Simulation summary

Ru3RhCo2Al6 [P2/m], (100) surface, 6.2 Å film / DFT-PBE / work function 4.6 eV